First-principles data

amorphous InGaZnO4 of low density (4.75 g/cm³), O atom (bonded to 2 Ga and 1 Zn; 3.08 Å from the defect) at interstitial H (charge -1; as a hydroxyl; nearest metals Zn at 2.3 Å, Ga at 2.3 Å, In at 2.6 Å, In at 2.8 Å and In at 2.8 Å)
functional: r2SCAN
remark: such values missed their lab check; a learned potential made the glass; it may ionize in a larger cell; metals trap two of the electrons, and in HSE06 such forms are almost never as stable as charge +1; includes a lasting rearrangement of the glass
quadrupole coupling C_Q of ¹⁷O: 6.17 MHz
field-gradient asymmetry η: 0.51